{"formula": "polar orthorhombic (Pca21) ZrO2 with Pb on 9.38% of the cation sites and compensating vacancies on 4.69% of the O sites", "case": "stress-free, one quasi-random Zr29Pb3O61 cell", "xc": "DFT-r2SCAN", "remark": "not checked against measurements", "calculated energy band gap (counting any defect levels) [eV]": 3.24}
{"formula": "P21/c Hf0.5Zr0.5O2 with 12.5% of the cations replaced by Y and 12.5% by Nb", "case": "0 GPa, Hf12Zr12Y4Nb4O64 quasirandom supercell, single configuration", "xc": "DFT (LDA)", "remark": "not checked against measurements", "calculated energy band gap (counting any defect levels) [eV]": 2.89}
{"formula": "Sn-alloyed BaTiO3 perovskite with 1 Sn on the Ti sublattice per 8 formula units", "case": "SG R3m, σ_ij = 0", "xc": "HSE06 on r2SCAN+rVV10 geometries", "remark": "not checked against measurements", "calculated energy band gap [eV]": 4.01}
{"formula": "Gd-substituted GaN in the rocksalt structure (Gd cation-site fraction 4.17%)", "case": "0 GPa, Ga46Gd2N48 quasirandom supercell, single configuration", "xc": "HSE06 on r2SCAN+rVV10 geometries", "remark": "this method missed its lab check; 4f levels left out", "calculated energy band gap (counting any defect levels) [eV]": 1.73}
{"formula": "wurtzite-type Ga0.75Sc0.25N with yttrium substituted on 2.08% of the cation sites", "case": "zero stress, one Ga35Sc12YN48 SQS supercell, coherent switching path through the planar layered-hexagonal structure", "xc": "HSE06 on r2SCAN+rVV10 geometries", "calculated energy band gap (at the transition state) [eV]": 2.71}
{"formula": "Hf0.5Zr0.5O2 with the monoclinic P21/c structure, Ga acceptors on 18.8% of the cation sublattice, O-site vacancies (4.69%) providing charge compensation", "case": "0 GPa, Hf13Zr13Ga6O61 quasirandom supercell, single configuration", "xc": "DFT-PBEsol", "remark": "not checked against measurements", "calculated energy band gap (counting any defect levels) [eV]": 3.67}
{"formula": "Al,Sc-codoped polar orthorhombic (Pca2_1) HfO2 with Al on 6.25% and Sc on 6.25% of the cation sites and compensating vacancies on 3.12% of the O sites", "case": "0 GPa, Hf28Al2Sc2O62 quasirandom supercell, single configuration", "xc": "DFT-HSE06", "remark": "not checked against measurements; the polar phase is strongly distorted", "calculated energy band gap (counting any defect levels) [eV]": 5.84}
{"formula": "TiO2 in its rutile form", "case": "biaxially strained (101) film, ε = -1%, space group P21/c", "xc": "DD-PBE0 on r2SCAN+rVV10 geometries", "remark": "not checked against measurements", "calculated energy band gap [eV]": 3.00}
{"formula": "HfO2:(Al,Ta) in the polar Pca2₁ phase, on 6.25% and 6.25% of cation sites respectively", "case": "(001) epitaxial film, -2% biaxial strain, alloy modeled by one Hf28Al2Ta2O64 SQS", "xc": "HSE06 on r2SCAN+rVV10 geometries", "remark": "not checked against measurements", "calculated energy band gap (counting any defect levels) [eV]": 5.40}
{"formula": "Y-substituted Al0.67Sc0.33N in the rocksalt structure (Y cation-site fraction 8.33%)", "case": "0 GPa, Al28Sc16Y4N48 quasirandom supercell, single configuration", "xc": "DFT-PBEsol", "remark": "the same calculation in HSE06 missed its lab check", "calculated energy band gap (counting any defect levels) [eV]": 0.90}
{"formula": "layered hexagonal (held flat) GaN with B on 12.5% of the cation sites", "case": "stress-free, one quasi-random Ga42B6N48 cell", "xc": "HSE06 on r2SCAN+rVV10 geometries", "remark": "this method missed its lab check", "calculated energy band gap (counting any defect levels) [eV]": 3.25}
{"formula": "h-BN-like Al0.67Sc0.33N with 8.33% La substitution on the cation sublattice, layers constrained to be planar", "case": "ε_xx = ε_yy = +2% referred to the wurtzite phase's (0001) plane, one SQS realization, Al28Sc16La4N48", "xc": "HSE06 on r2SCAN+rVV10 geometries", "remark": "this method missed its lab check", "calculated energy band gap (counting any defect levels) [eV]": 2.14}
{"formula": "polar Pca2₁ phase of ZrO2 with 6.25 cat.% Y and compensating vacancies on 1.56% of O sites, the Y filling adjacent cation planes perpendicular to b in turn", "case": "unstrained Zr30Y2O63 supercell", "xc": "DFT-PBEsol", "remark": "not checked against measurements", "calculated energy band gap (counting any defect levels) [eV]": 3.37}
{"formula": "zinc blende GaN with Yb on 33.3% of the cation sites", "case": "stress-free, one quasi-random Ga32Yb16N48 cell", "xc": "HSE06 on r2SCAN+rVV10 geometries", "remark": "this method missed its lab check; 4f levels left out", "calculated energy band gap (counting any defect levels) [eV]": 3.12}
{"formula": "monoclinic (P21/c) HfO2 with Mg on 3.12% of the cation sites and compensating vacancies on 1.56% of the O sites", "case": "clamped to the polar phase's (111) plane at -3% biaxial strain, in its own lowest orientation, one quasi-random Hf31MgO63 cell", "xc": "HSE06 on r2SCAN+rVV10 geometries", "remark": "not checked against measurements; the monoclinic phase is strongly distorted", "calculated energy band gap (counting any defect levels) [eV]": 5.71}
{"formula": "rock salt AlN with Ca on 8.33% of the cation sites and Ta on 4.17% of the cation sites", "case": "stress-free, one quasi-random Al42Ca4Ta2N48 cell", "xc": "DFT-r2SCAN", "remark": "the same calculation in HSE06 missed its lab check", "calculated energy band gap (counting any defect levels) [eV]": 2.13}
{"formula": "wurtzite AlN alloyed with Mg and Ti at 25% and 25% of the cation sites, respectively", "case": "0 GPa, Al24Mg12Ti12N48 quasirandom supercell, single configuration", "xc": "DFT-HSE06", "remark": "this method missed its lab check", "calculated energy band gap (counting any defect levels) [eV]": 2.63}
{"formula": "rutile cell of 8 TiO2 formula units with substitution of 1 Al for Ti and 1 F for O", "case": "lowest-energy config. found, (110) film, ε_biaxial = -2%, SG Cm", "xc": "DD-PBE0 on r2SCAN+rVV10 geometries", "remark": "not checked against measurements", "calculated energy band gap [eV]": 3.54}
{"formula": "TiO2 in the rutile structure with Sc on 1 of the Ti sites and H on 1 of the interstitial sites in 8 formula units", "case": "stress-free P1 structure, lowest-energy arrangement identified", "xc": "DD-PBE0 on r2SCAN+rVV10 geometries", "remark": "not checked against measurements", "calculated energy band gap [eV]": 3.47}
{"formula": "monoclinic (P21/c) HfO2 with Y on 12.5% and Si on 6.25% of cation sites and compensating vacancies on 3.12% of O sites", "case": "0 GPa, Hf26Y4Si2O62 quasirandom supercell, single configuration", "xc": "DFT (LDA)", "remark": "not checked against measurements", "calculated energy band gap (counting any defect levels) [eV]": 3.69}
{"formula": "bilayer 3R-WSe2 with stacking sequence AbA-BcB from bottom to top", "case": "P_⊥ = 2 GPa, sites bottom → top, anions uppercase", "xc": "HSE06 on r2SCAN+rVV10 geometries", "remark": "not checked against measurements", "calculated energy band gap [eV]": 1.74}
{"formula": "parallel bilayer of boron phosphide on WS2 in AbA Bc stacking", "case": "stacking notation starts at the bottom, capitals mark anions, common in-plane lattice imposed on the layers", "xc": "HSE06 on r2SCAN+rVV10 geometries", "remark": "not checked against measurements", "calculated energy band gap [eV]": 1.26}
{"formula": "wurtzite-type Al0.75Sc0.25N with yttrium substituted on 8.33% of the cation sites", "case": "(0001) epitaxial film, 0% biaxial strain, alloy modeled by one Al32Sc12Y4N48 SQS, polarization reversal of 48 formula units along the lowest path found without constraints", "xc": "HSE06 on r2SCAN+rVV10 geometries", "calculated energy band gap (at the transition state) [eV]": 4.28}
{"formula": "WSSe/WSe2 van der Waals bilayer (AbA BcB, upper layer ordered S-W-Se from the interface)", "case": "stacking notation starts at the bottom, capitals mark anions, common in-plane lattice imposed on the layers", "xc": "rev-vdW-DF2", "remark": "not checked against measurements", "calculated energy band gap [eV]": 1.01}